Calculated properties

Crystal  System  Method  Remark  Energy change on moving the solute from a substitutional site in bulk Cu to the segregation site [eV]
Ti at the Σ3 (111)[1-10] symmetric tilt grain boundary in fcc Cu  substituting for Cu on the boundary plane, one solute atom per 0.66 nm²  r2SCAN  this method missed its lab check  0.05